Computed values

SrPt2 (space group Fd-3m) | r²SCAN | E_f: -0.95 eV atom⁻¹
Ga4AsPSb2 (space group P-4m2), 2 + 2 superlattice | PBE+D3(BJ) | E_f: -0.18 eV atom⁻¹
NbTe4 (space group P4/mcc) | PET-OMat-S (machine-learned potential) | E_f: -0.33 eV atom⁻¹
Ba2Cd2BiAsF2 (space group P21/m), 2 + 2 superlattice | PET-MAD-S 1.6 (machine-learned potential) | E_f: -2.03 eV atom⁻¹
PdNiGeSi (space group Pm, monoclinic) | PBE | E_f: -0.44 eV atom⁻¹
Li2SrTa2O7 (space group I4/mmm) | SevenNet-0 (machine-learned potential) | E_f: -2.84 eV atom⁻¹
Sc2AlGaN4 (space group P4/mmm, tetragonal), 2/2 superlattice | PBE | E_f: -1.13 eV atom⁻¹
ordered Mo0.5W0.5Si2 (space group P4/mmm, tetragonal), 1/1 superlattice | PBE | E_f: -0.42 eV atom⁻¹